DFT results

Compound  Space group  System  Functional  Remark  Result
CuSe  P4/nmm, no. 129  free-standing 2D crystal, 3-layer  PBE+D3(BJ)  -  density of states within about 0.2 eV of the Fermi level 0.680 states/eV per atom
rutile OsO2(001) surface  -  slab thickness = 8.0 Å  PBEsol  -  density of states within about 0.2 eV of the Fermi level 0.457 states/eV per atom
VAlO3  R-3  -  r2SCAN  -  density of states within about 0.2 eV of the Fermi level 0.192 states/eV per atom; spin polarisation near the Fermi level 100 %; largest spin moment on one atom 1.831 μB
Si2CGe  R3m  (11-20) surface, 5.0 Å film  LDA  -  density of states within about 0.2 eV of the Fermi level 0.301 states/eV per atom
NbTi2N3(001) surface  I4/mmm, no. 139  slab thickness = 12.8 Å  r2SCAN+rVV10  -  density of states within about 0.2 eV of the Fermi level 0.450 states/eV per atom
α-Ca(110) surface  -  slab thickness = 11.7 Å  PBE  -  density of states within about 0.2 eV of the Fermi level 1.471 states/eV per atom
ThCr2Si2-type Ni2BaAs2(100) surface  -  slab thickness = 6.2 Å  PBEsol  -  density of states within about 0.2 eV of the Fermi level 0.769 states/eV per atom
CrGeTe2  -  (10-10) film, about 11 Å thick (on the ordered crystal's own axes), with S for the outermost Te  PBE  -  density of states within about 0.2 eV of the Fermi level 0.353 states/eV per atom; spin polarisation near the Fermi level 99.19 %; largest spin moment on one atom 3.689 μB
NiPd2RuGe2(100) surface  P4/nmm, no. 129  slab thickness = 7.3 Å  PBE  -  density of states within about 0.2 eV of the Fermi level 0.781 states/eV per atom
SrAl4  -  (100) film, about 9 Å thick, with La for the outermost Sr  RPBE  doubtful  density of states within about 0.2 eV of the Fermi level 0.393 states/eV per atom
GaAlNAs  R3m  -  PBEsol  -  density of states within about 0.2 eV of the Fermi level 0.150 states/eV per atom; mean Fermi velocity 4.078 10⁵ m/s
NiPd  P-3m1, no. 164  -  LDA  -  density of states within about 0.2 eV of the Fermi level 1.985 states/eV per atom; mean Fermi velocity 2.015 10⁵ m/s; spin polarisation near the Fermi level -74.08 %; largest spin moment on one atom 0.771 μB
NiSe  P4/nmm, no. 129  free-standing 2D crystal, 2-layer  PBE+D3(BJ)  -  density of states within about 0.2 eV of the Fermi level 1.229 states/eV per atom
ZrVN2  R-3m  (10-10) surface, 4.5 Å film  r2SCAN  -  density of states within about 0.2 eV of the Fermi level 0.534 states/eV per atom
WAl4  I4/m  (110) surface, 9.3 Å film  BLYP  -  density of states within about 0.2 eV of the Fermi level 0.481 states/eV per atom
NbZrC2(11-20) surface  R-3m, no. 166  slab thickness = 9.6 Å  optB88-vdW  -  density of states within about 0.2 eV of the Fermi level 0.390 states/eV per atom